Calculated properties

Within r2SCAN+rVV10//rev-vdW-DF2, the reaction chd* → cyclo[CH2CHCHCHCHCH]* + H* on Ru(0001) precovered with 1.9 (MeCp) per nm² (1.59 nm² cell, chd: 1,3-cyclohexadiene) (remark: the same calculation in rev-vdW-DF2 missed its lab check on clean surfaces' barriers; any barrier to entering the layer is left out) is found to have an energy of the activated complex relative to the reactant in the gas phase of -2.21 eV.